Simulation summary

At the r²SCAN level, a (202̄1) slab of GaHf₃N₂ in P6₃/mmc shows a surface energy γ of 1.85 J/m2. At the r2SCAN+rVV10 level, a (100) slab of rock-salt TiC in Fm3̄m shows a surface energy γ of 2.07 J/m2. When TiC (Fm-3m) is measured, the mean surface energy is 1.19 J/m² (face). At the r²SCAN level, a (101̄0) slab of NaAg₃Al₂ in P6/mmm (remark: perhaps lowered by a distortion) shows a surface energy γ of 0.91 J/m2. According to r²SCAN, a (101̄) slab of ReGe₂ in C2/m has a surface energy γ of 1.43 J/m2. According to r2SCAN+U, a (010) slab of beta′-LiNiPO₄ (remark: may be polar) has a surface energy γ of 2.33 J/m2. According to r²SCAN, the (001) surface of Sc4TaN5 in I4/m has a surface energy γ of 1.42 J/m2. At the r²SCAN level, the (111) surface of VIr3 in Pm-3m shows a surface energy γ of 2.75 J/m2. According to r²SCAN, a (210) slab of Nb₄CoSi in P4/mcc (non-spin-polarized) has a surface energy γ of 2.83 J/m2. At the r²SCAN level, a (011̄2) slab of HfMn₃ in P3m1 shows a surface energy γ of 2.19 J/m2. According to r²SCAN, a (100) slab of ScW₂ in Fd3̄m has a surface energy γ of 2.58 J/m2. At the r²SCAN level, a (010) slab of TaMo₇ in Immm shows a surface energy γ of 3.04 J/m2. At the r2SCAN+rVV10 level, a (211) slab of Li₂BeI₄ in I4̄2m shows a surface energy γ of 0.21 J/m2. At the r²SCAN level, the (001) surface of SrLaMgTaO6 in P21 shows a surface energy γ of 1.36 J/m2. At the r²SCAN level, a (211) slab of Sc₂ZnGe₂ in P4/mbm shows a surface energy γ of 1.17 J/m2. According to r2SCAN+rVV10, a (012) slab of Sc₅Pd₄Si₆ in Immm has a surface energy γ of 1.83 J/m2. According to r2SCAN+rVV10, a (102) slab of Hg₃BeSe₄ in I4̄2m has a surface energy γ of 0.37 J/m2.